AmCmZr2O7 in Imma
functional: DFT (r2SCAN)
formation energy from the elements: -3.60 eV atom⁻¹

Sc5Cu2 in C2/c
functional: DFT (r2SCAN)
formation energy from the elements: -0.13 eV atom⁻¹

BeZrTe in Cmmm
functional: r2SCAN+rVV10
formation energy from the elements: -0.73 eV atom⁻¹

NaCu2ZrCl8 in P-1
functional: r2SCAN+U+rVV10
formation energy from the elements: -1.50 eV atom⁻¹

ScTiSbO6 in P-31c
functional: DFT (r2SCAN)
formation energy from the elements: -2.75 eV atom⁻¹

BaCeCl6 in C2/m
functional: r2SCAN+rVV10
formation energy from the elements: -2.51 eV atom⁻¹

MgRuIn in Cmcm
functional: DFT (r2SCAN)
formation energy from the elements: -0.10 eV atom⁻¹

K3TaTe2S2 in Fmm2
functional: r2SCAN+rVV10
formation energy from the elements: -1.20 eV atom⁻¹

IrPt2Cu in Cmmm
functional: DFT (r2SCAN)
formation energy from the elements: -0.08 eV atom⁻¹

CaTi2O5 in C2
functional: DFT (r2SCAN)
formation energy from the elements: -3.36 eV atom⁻¹

Na3I2Br in I4/mmm
functional: r2SCAN+rVV10
formation energy from the elements: -1.57 eV atom⁻¹

Zn2In2O5 in P6_3/mmc
functional: DFT (r2SCAN)
formation energy from the elements: -1.66 eV atom⁻¹

ScHf2Ti3 in P-62m
functional: DFT (r2SCAN)
formation energy from the elements: 0.07 eV atom⁻¹

C3H4N2O2 in C2/c
functional: r2SCAN+rVV10
formation energy from the elements: -0.53 eV atom⁻¹

Ti4V2Ga3 in C2/m
functional: DFT (r2SCAN)
formation energy from the elements: -0.33 eV atom⁻¹

ScRu2RhC in P4/mmm
functional: DFT (r2SCAN)
formation energy from the elements: -0.40 eV atom⁻¹

Pb4Sb6S13 in C2/m
functional: r2SCAN+rVV10
formation energy from the elements: -0.45 eV atom⁻¹

Rb2LaOsO6 in Fm-3m
functional: DFT (r2SCAN)
formation energy from the elements: -2.06 eV atom⁻¹

Er2Ru3Si5 in Ibam
functional: DFT (r2SCAN)
formation energy from the elements: -0.89 eV atom⁻¹

CaPdAl6 in P4/mmm
functional: DFT (r2SCAN)
formation energy from the elements: -0.41 eV atom⁻¹

Ca5YPt6 in Cmmm
functional: DFT (r2SCAN)
formation energy from the elements: -1.01 eV atom⁻¹

SrNi3Au2 in P6/mmm
functional: DFT (r2SCAN)
formation energy from the elements: -0.19 eV atom⁻¹

C13H19ClO4 in P2_1
functional: r2SCAN+rVV10
formation energy from the elements: -0.28 eV atom⁻¹

YHf2Pd9 in P4/mmm
functional: DFT (r2SCAN)
formation energy from the elements: -0.90 eV atom⁻¹